Calculated properties

We ran BLYP on yttrium incorporated on the niobium sublattice (Y_Nb) in A15 Nb3Sn (substituted fraction x = 1/24) and found that its density of electronic states g(E) within roughly 0.4 eV on either side of the Fermi level is 1.158 states/eV per atom. When Y5S6 (space group No. 12) is calculated with DFT (PBEsol), the density of electronic states g(E) within roughly 0.4 eV on either side of the Fermi level is 0.342 states/eV per atom, the arithmetic mean of the Voigt and Reuss shear moduli is 49.41 GPa, the E_VRH is 122.9 GPa, the Hill-averaged Poisson ratio is 0.243, the longitudinal wave velocity of the polycrystalline aggregate is 5.771 km/s and the aggregate shear-wave velocity V_S is 3.361 km/s. When tin incorporated on the aluminum sublattice (Sn_Al) in PtZn2Al (space group No. 194) (substituted fraction x = 1/8) is calculated with AM05, the density of electronic states g(E) within roughly 0.4 eV on either side of the Fermi level is 0.214 states/eV per atom. We ran DFT-LDA on Pd substituting for Ni (4-fold site) in Ca2Ni3ZnSi4 (space group C222) (1 in 9) and found that its density of electronic states g(E) within roughly 0.4 eV on either side of the Fermi level is 0.430 states/eV per atom. When YPdAs2 (space group No. 12) is calculated with r2SCAN+rVV10, the density of electronic states g(E) within roughly 0.4 eV on either side of the Fermi level is 0.606 states/eV per atom. We ran rMS-RPBEl on aluminum incorporated on the germanium sublattice (Al_Ge) (next to 6 Pd and 3 Pt) in PdPtGe (space group No. 157) (substituted fraction x = 1/9) and found that its density of electronic states g(E) within roughly 0.4 eV on either side of the Fermi level is 0.267 states/eV per atom. We ran DFT (PBEsol) on Ag2HgSnSe2Te2 (space group Fmm2) and found that its density of electronic states g(E) within roughly 0.4 eV on either side of the Fermi level is 0.166 states/eV per atom. We ran DFT (PBEsol) on Fe2GaSi (space group No. 123) and found that its density of electronic states g(E) within roughly 0.4 eV on either side of the Fermi level is 0.842 states/eV per atom and its highest spin magnetic moment among all atomic sites is 0.000 Bohr magnetons. When neutral hydrogen at an interstitial site (H_i) in Ni3Au4 (space group No. 139) (supercell size: 35 atoms) is calculated with r2SCAN meta-GGA (remark: doubtful), the density of electronic states g(E) within roughly 0.4 eV on either side of the Fermi level is 0.755 states/eV per atom, the spin polarization ratio near the Fermi energy is -11.35 %, the total spin magnetic moment of the cell is 3.993 Bohr magnetons and the highest spin magnetic moment among all atomic sites is 0.761 Bohr magnetons. We ran DFT (PBEsol) on RuZnSn4 (space group No. 140) (remark: doubtful) and found that its density of electronic states g(E) within roughly 0.4 eV on either side of the Fermi level is 0.299 states/eV per atom. When gold incorporated on the molybdenum sublattice (Au_Mo) (11-fold site) in Mo3Al8 (space group No. 12) (dopant: Au, 16.7%) is calculated with r2SCAN+SOC, the density of electronic states g(E) within roughly 0.4 eV on either side of the Fermi level is 0.284 states/eV per atom. We ran r2SCAN meta-GGA on zinc incorporated on the germanium sublattice (Zn_Ge) in NbGe2 (space group No. 153) (substituted fraction x = 1/18) and found that its density of electronic states g(E) within roughly 0.4 eV on either side of the Fermi level is 0.320 states/eV per atom. When body-centered cubic Ag is calculated with rSCAN, the density of electronic states g(E) within roughly 0.4 eV on either side of the Fermi level is 0.267 states/eV per atom. We ran HSE06 hybrid DFT on Mg2ZrPt9 (space group No. 123) and found that its density of electronic states g(E) within roughly 0.4 eV on either side of the Fermi level is 0.548 states/eV per atom. When BaSb (space group No. 2) is calculated with vdW-DF-cx, the density of electronic states g(E) within roughly 0.4 eV on either side of the Fermi level is 0.276 states/eV per atom. We ran r2SCAN+D3(BJ)-ATM on neutral nitrogen at an interstitial site (N_i) in ordered HfPdCuIn0.5Ga0.5 (space group No. 115) (supercell size: 32 atoms) and found that its density of electronic states g(E) within roughly 0.4 eV on either side of the Fermi level is 0.320 states/eV per atom. We ran DFT (PBEsol) on rhodium incorporated on the cobalt sublattice (Rh_Co) (site 2 of 3) in Ir2Co5 (space group No. 166) (dopant: Rh, 5%) and found that its density of electronic states g(E) within roughly 0.4 eV on either side of the Fermi level is 1.293 states/eV per atom, its spin polarization ratio near the Fermi energy is -27.73 %, its total spin magnetic moment of the cell is 32.92 Bohr magnetons and its highest spin magnetic moment among all atomic sites is 1.732 Bohr magnetons. We ran r2SCAN meta-GGA on selenium incorporated on the carbon sublattice (Se_C) in NbCrGaC (space group No. 186) (substituted fraction x = 1/8) and found that its density of electronic states g(E) within roughly 0.4 eV on either side of the Fermi level is 0.648 states/eV per atom. We ran HSE06 hybrid DFT on HfZrCoSi2 (space group No. 12) and found that its density of electronic states g(E) within roughly 0.4 eV on either side of the Fermi level is 0.444 states/eV per atom. We ran HSE06 hybrid DFT on a neutral Al vacancy (7-fold site) in SrCu2Al3 (space group Cmcm) (24-atom cell) and found that its density of electronic states g(E) within roughly 0.4 eV on either side of the Fermi level is 0.255 states/eV per atom. When germanium incorporated on the silicon sublattice (Ge_Si) (6-fold site) in ZrNi6Si4 (space group No. 187) (dopant: Ge, 12.5%) is calculated with DFT (PBEsol) (remark: doubtful: the average over energy may be far from the value at the Fermi level itself, and can even change the other way), the density of electronic states g(E) within roughly 0.4 eV on either side of the Fermi level is 0.503 states/eV per atom. We ran DFT (PBEsol) on a neutral native platinum interstitial (Pt_i) in ordered IrPt3Ge0.5Si3.5 (space group No. 6) (supercell size: 32 atoms) and found that its density of electronic states g(E) within roughly 0.4 eV on either side of the Fermi level is 0.204 states/eV per atom. We ran r2SCAN meta-GGA on Hf5CuZn4 (space group P4/mmm) and found that its density of electronic states g(E) within roughly 0.4 eV on either side of the Fermi level is 0.623 states/eV per atom. We ran optB86b-vdW on chlorine incorporated on the sulfur sublattice (Cl_S) (next to 2 Ta and 1 V) in Ta2MoVS8 (space group No. 25) (dopant: Cl, 12.5%) and found that its density of electronic states g(E) within roughly 0.4 eV on either side of the Fermi level is 0.469 states/eV per atom, its total spin magnetic moment of the cell is 0.000 Bohr magnetons and its highest spin magnetic moment among all atomic sites is 0.000 Bohr magnetons. When Co2Pd5AuNi6 (space group C2) is calculated with HSE06 hybrid DFT (remark: doubtful: the cells may be in different spin or electronic states, so their differences needn't come from the stated change), the density of electronic states g(E) within roughly 0.4 eV on either side of the Fermi level is 0.266 states/eV per atom and the spin polarization ratio near the Fermi energy is -18.15 %. We ran DFT-LDA on AuCu2Zn (space group No. 22) and found that its density of electronic states g(E) within roughly 0.4 eV on either side of the Fermi level is 0.295 states/eV per atom. When BaPdRhGe2 (space group No. 119) is calculated with SG4, the density of electronic states g(E) within roughly 0.4 eV on either side of the Fermi level is 0.630 states/eV per atom. We ran DFT (PBEsol) on Pb substituting for Si (5-fold site) in Mg5Si3 (space group I4/mcm) (4.17% Pb) and found that its density of electronic states g(E) within roughly 0.4 eV on either side of the Fermi level is 0.363 states/eV per atom. We ran optPBE-vdW on a neutral carbon-on-arsenic antisite defect (C_As) in Ti4C2AsP (space group No. 187) (supercell size: 32 atoms) and found that its density of electronic states g(E) within roughly 0.4 eV on either side of the Fermi level is 0.547 states/eV per atom. We ran HSE06 hybrid DFT on a neutral copper-on-gallium antisite defect (Cu_Ga) (site 3 of 3) in ZrCu6Ga6 (space group No. 12) (supercell size: 26 atoms) and found that its density of electronic states g(E) within roughly 0.4 eV on either side of the Fermi level is 0.230 states/eV per atom. When NbCrMo4 (space group P2/m) is calculated with N12, the density of electronic states g(E) within roughly 0.4 eV on either side of the Fermi level is 0.654 states/eV per atom. When Hf2TaTe6 (space group C2/m) is calculated with rVV10, the density of electronic states g(E) within roughly 0.4 eV on either side of the Fermi level is 0.476 states/eV per atom.